Simulation summary

PBE+D3(BJ) run on Sb2AsPF [C2/m], -2% biaxial strain in the (001) plane finished: longest distance from As to its first shell of neighbours = 2.704 Å, strain normal to the (001) plane = 1.594 %
PET-MAD-S 1.6 (machine-learned potential) run on RbGaF4 [I-4m2] (remark: without LO-TO splitting) finished: highest zone-center phonon = 625 cm⁻¹
MACE-MPA-0 (machine-learned potential) run on Hf2Ti2N3 [R3m] finished: elastic constant C44 = 67.72 GPa, Poisson's ratio (Hill average) = 0.299, longitudinal speed of sound in a polycrystal = 6.121 km/s, transverse speed of sound in a polycrystal = 3.276 km/s, elastic Debye temperature = 475.2 K
PET-OMat-S+D3(BJ) (machine-learned potential) run on rock-salt NaBr [Fm-3m, no. 225], +2.4% equibiaxial strain in (001), other strain components zero finished: lowest optical phonon at the zone centre (negative if imaginary) = 120.7 cm⁻¹